First-principles data

monoclinic hafnium oxide [P2₁/c], ruthenium interstitial, total spin moment of 1 μB in the +1 charge state and 0 μB in the 0 charge state
functional: r²SCAN
remark: such values missed their lab check
lattice relaxation energy in charge state +1, starting from the relaxed structure of charge state 0: 0.90 eV
S_HR in charge state +1, from the geometry of charge state 0: 30
ħω_eff, charge state q = +1, along the +1/0 configuration coordinate: 23 meV
lattice relaxation energy in charge state 0, starting from the relaxed structure of charge state +1: 0.88 eV
S_HR in charge state 0, from the geometry of charge state +1: 28
ħω_eff, charge state q = 0, along the +1/0 configuration coordinate: 24 meV